nitrided SiO2 on Si(110), mean line of the regular Si atoms inside the amorphous SiO2 in a stack by HSE06 ΔSCF (remark: one small model of the interface; the frozen core made Si's shifts 12% too large in test molecules; includes this model's interface dipole) -> core-level Si 2p binding-energy shift (relative to the mean line inside the Si) 3.90 eV
SiO2/4H-SiC (polar faces), Si atom (bonded to 3 C at 1.84 to 1.86 Å; 2.1 Å from the defect's centre; 5.8 Å into the 4H-SiC from the interface at the Si face (0001) of 4H-SiC) at a C vacancy with 3 N in place of 3 Si beside it (charge +2; spin moment 1 μB; 3.7 Å into the 4H-SiC from the interface at the Si face (0001) of 4H-SiC) in a stack by r2SCAN ΔSCF on HSE06 geometries (remark: atoms' shifts narrowly missed their lab check; one small model of the interface; the mean of any spin-split line; includes a wider rearrangement of the stack; atoms move off their sites; the frozen core made Si's shifts 12% too large in test molecules) -> core-level Si 2p binding-energy shift (relative to the mean line inside the 4H-SiC without the defect) 0.21 eV
silicon (Si), substitutional bismuth dopant neighboring a substitutional carbon dopant (Bi_Si–C_Si), charge -1, atom: Si with 3 Si at 2.31 to 2.34 Å and 1 Bi at 2.65 Å, 2.7 Å from the defect by HSE06 ΔSCF on r2SCAN geometries (remark: such values missed their lab check; one k-point can split like atoms by about 0.3 eV; the frozen core may make Si's shifts 10 to 20% too large) -> core-level Si 2p binding-energy shift (relative to the perfect crystal) -0.52 eV